Relaxed structures from a DFT study of the reaction Ni(CH2CHCH2)(Cp)* → Ni(CH2CHCH2)* + (Cp)* on Si-terminated NiSi2(111) precovered with 5.2 CH2CHCH2 per nm²

They can include metastable forms and reference structures, such as a clean host or a free molecule. Learned potentials proposed many of the starting structures, and made any amorphous part.

A slab (C18H30Ni36Si72), relaxed in rev-vdW-DF2 with the first 54 atoms held:
156
Lattice="11.5344 0 0 -5.7672 9.9891 0 0 0 32.5" pbc="T T F"
Si 0 2.22 6
Si 3.845 2.22 6
Si 7.69 2.22 6
Si -1.922 5.55 6
Si 1.922 5.55 6
Si 5.767 5.55 6
Si -3.845 8.879 6
Si 0 8.879 6
Si 3.845 8.879 6
Ni 1.922 1.11 6.785
Ni 5.767 1.11 6.785
Ni 9.612 1.11 6.785
Ni 0 4.44 6.785
Ni 3.845 4.44 6.785
Ni 7.69 4.44 6.785
Ni -1.922 7.769 6.785
Ni 1.922 7.769 6.785
Ni 5.767 7.769 6.785
Si 0 0 7.57
Si 3.845 0 7.57
Si 7.69 0 7.57
Si -1.922 3.33 7.57
Si 1.922 3.33 7.57
Si 5.767 3.33 7.57
Si -3.845 6.659 7.57
Si 0 6.659 7.57
Si 3.845 6.659 7.57
Si 1.922 1.11 9.139
Si 5.767 1.11 9.139
Si 9.612 1.11 9.139
Si 0 4.44 9.139
Si 3.845 4.44 9.139
Si 7.69 4.44 9.139
Si -1.922 7.769 9.139
Si 1.922 7.769 9.139
Si 5.767 7.769 9.139
Ni 0 0 9.924
Ni 3.845 0 9.924
Ni 7.69 0 9.924
Ni -1.922 3.33 9.924
Ni 1.922 3.33 9.924
Ni 5.767 3.33 9.924
Ni -3.845 6.659 9.924
Ni 0 6.659 9.924
Ni 3.845 6.659 9.924
Si 0 2.22 10.709
Si 3.845 2.22 10.709
Si 7.69 2.22 10.709
Si -1.922 5.55 10.709
Si 1.922 5.55 10.709
Si 5.767 5.55 10.709
Si -3.845 8.879 10.709
Si 0 8.879 10.709
Si 3.845 8.879 10.709
Si -1.875 3.305 12.284
Si 1.966 3.32 12.299
Si 5.796 3.312 12.298
Si -3.81 6.632 12.288
Si 0.035 6.632 12.306
Si 3.862 6.632 12.29
Si -5.726 9.962 12.272
Si -1.898 9.983 12.303
Si 1.942 9.972 12.28
Ni 0.059 2.186 13.021
Ni 7.731 2.204 13.028
Ni -1.885 5.516 13.027
Ni 5.79 5.53 13.033
Ni -3.811 8.849 13.037
Ni 0.023 8.859 13.031
Ni 3.869 8.861 12.998
Ni 3.88 2.221 13.085
Ni 1.957 5.525 13.111
Si 1.966 1.078 13.844
Si 5.807 1.092 13.818
Si 9.661 1.089 13.77
Si 0.02 4.39 13.848
Si 7.72 4.422 13.832
Si -1.888 7.731 13.805
Si 1.953 7.764 13.835
Si 5.787 7.751 13.796
Si 3.886 4.426 13.914
Si 0.098 2.15 15.438
Si 7.786 2.171 15.433
Si 5.834 5.528 15.434
Si 3.864 8.872 15.381
Si -1.872 5.475 15.499
Si -3.808 8.806 15.476
Si -0.007 8.847 15.493
Si 3.919 2.215 15.562
Si 1.96 5.521 15.577
Ni 9.709 1.066 16.015
Ni -1.891 7.683 16.048
Ni 2.018 1.031 16.114
Ni 5.853 1.073 16.071
Ni 0.031 4.346 16.109
Ni 7.721 4.396 16.101
Ni 5.753 7.741 16.051
Ni 1.923 7.786 16.098
Ni 3.955 4.461 16.235
Si 7.796 0.015 16.93
Si 3.808 6.772 16.931
Si -5.707 9.939 16.884
Si 5.917 3.186 16.972
Si 9.605 3.218 16.964
Si 1.944 3.258 16.968
Si -3.815 6.643 16.957
Si 0.03 6.611 16.96
Si -1.84 9.915 16.964
H 5.73 5.498 17.871
C 4.803 4.969 18.142
C 5.313 3.673 18.734
C 3.909 6.051 18.708
C 7.421 7.048 18.845
C -1.486 9.545 18.849
C 8.187 0.352 18.909
H 2.911 2.284 18.91
C 2.119 3.051 18.88
H 0.645 5.317 18.889
C 0.151 6.305 18.872
H 6.325 7.115 18.921
H -1.686 8.462 18.905
C 9.273 2.629 18.981
H 2.92 5.721 19.041
H -3.745 8.074 19.006
H -0.399 9.666 18.962
C 8.16 1.77 19.113
H 4.565 2.97 19.11
H 3.39 9.85 19.068
H 10.244 2.171 19.164
H 7.174 2.216 19.261
H 2.537 3.961 19.329
H -0.862 6.139 19.275
H 1.863 7.627 19.258
H 0.567 1.591 19.39
H 9.181 3.62 19.442
H 1.603 9.807 19.41
H 6.073 3.834 19.517
H 4.369 6.669 19.501
C 0.991 2.556 19.7
H 7.685 5.052 19.721
C 0.93 7.266 19.704
C 3.566 0.253 19.946
C 7.943 6.106 19.869
H 2.472 0.17 19.951
C 0.526 3.164 20.798
C 4.159 0.941 20.93
C -2.875 6.448 20.945
C 0.605 7.684 20.933
H 5.247 1.044 20.975
H 0.944 4.113 21.145
H -2.609 7.49 21.143
H -0.29 2.739 21.385
H -0.311 7.36 21.43
H 1.251 8.37 21.486
H 3.578 1.428 21.714
H -2.541 5.701 21.668
